First-principles data

We ran r2SCAN shifted to the HSE06 gap on K3Mg2CdF9 in P-3m1 and found that its onset of direct absorption at 1 per μm is 8.22 eV, its calculated onset above band gap is 0.54 eV, its onset of direct absorption at 10 per μm is 8.61 eV, its direct absorption at 589 nm is 0.00 per μm and its efficiency of an ideal solar cell 0.5 μm thick by direct absorption is 0.0 %.
We ran r2SCAN shifted to the HSE06 gap on Ba5Nb3O3F20 in P63/m and found that its onset of direct absorption at 1 per μm is 3.11 eV, its calculated onset above band gap is 0.15 eV, its onset of direct absorption at 10 per μm is 5.10 eV, its direct absorption at 589 nm is 0.00 per μm and its efficiency of an ideal solar cell 0.5 μm thick by direct absorption is 2.0 %.
We ran r2SCAN+U+rVV10 shifted to the HSE06 gap on TlPbCrCl6 in P312 and found that its onset of direct absorption at 1 per μm is 3.16 eV, its calculated onset above band gap is 0.10 eV, its onset of direct absorption at 10 per μm is 3.62 eV, its direct absorption at 589 nm is 0.00 per μm and its efficiency of an ideal solar cell 0.5 μm thick by direct absorption is 2.9 %.
We ran r2SCAN shifted to the HSE06 gap on Pb5Ga3F19 in I4cm and found that its onset of direct absorption at 1 per μm is 6.47 eV, its calculated onset above band gap is 0.24 eV, its onset of direct absorption at 10 per μm is 7.02 eV, its direct absorption at 589 nm is 0.00 per μm and its efficiency of an ideal solar cell 0.5 μm thick by direct absorption is 0.0 %.